When a neutral V_P center (site 1 of 2) in In3N2P (space group R3) (24-atom host supercell, chemical potentials taken from the elemental phases) is calculated with DFT (PBEsol), the E_form is 1.45 eV.
When a neutral Ta_W center in TaNbWMo (space group Cmm2) (36-atom host supercell, chemical potentials taken from the elemental phases) is calculated with hybrid DFT (HSE06) (remark: doubtful: it includes the strain energy of another functional's geometry), the E_form is -0.03 eV.